Simulation summary

DD-PBE0 run on interstitial O in amorphous InGaZnO4 of low density (4.75 g/cm³), at a site where it rests at charge 0 as a peroxide ion, with O bonded to Ga at 1.89 Å, In at 2.15 Å, and O bonded to Zn at 2.05 Å, In at 2.22 Å (remark: a learned potential made the glass; not checked against measurements, and a related check on crystals missed; a single hole may be bound too weakly; one site in one model; includes a lasting rearrangement of the glass; a lower form of another sort isn't counted) finished: (-/0) defect level below the bottom of the conduction band = 1.25 eV, (2-/-) defect level below the bottom of the conduction band = 2.44 eV, (-/0) defect level above the top of the valence band = 2.89 eV, (2-/-) defect level above the top of the valence band = 1.70 eV
DD-PBE0 run on one F atom replacing one O atom in amorphous In-Ga-Zn oxide (In:Ga:Zn atomic ratio 1:3:6), O site with bonds of 1.85 Å to Ga, 1.96 and 2.05 Å to Zn and 2.63 Å to In before substitution (remark: a learned potential made the glass; not checked against measurements; one site in one model) finished: (-/+) defect level below the bottom of the conduction band = 0.00 eV
DFT-HSE06 run on one F atom replacing one O atom in amorphous In-Ga-Zn oxide (In:Ga:Zn atomic ratio 1:2:1), in place of an O atom that had three Ga nearest neighbors at 1.82, 1.85 and 2.09 Å (remark: a learned potential made the glass; not checked against measurements; one site in one model; the ion has left its site, so it's more like an interstitial near a neutral vacancy) finished: (-/+) defect level below the bottom of the conduction band = -0.22 eV
DD-PBE0 run on interstitial O in a non-crystalline In-Ga-Zn mixed oxide (In:Ga:Zn = 4:1:1 by moles of metal), site optimized at q = 0 to a peroxide unit, with In neighbors 2.22, 2.30 and 2.30 Å from one O and 2.16 and 2.17 Å from the other (remark: a learned potential made the glass; not checked against measurements, and a related check on crystals missed; a single hole may be bound too weakly; one site in one model; includes a lasting rearrangement of the glass) finished: (-/0) defect level below the bottom of the conduction band = 0.42 eV, (2-/-) defect level below the bottom of the conduction band = 1.39 eV, (-/0) defect level above the top of the valence band = 2.45 eV, (2-/-) defect level above the top of the valence band = 1.47 eV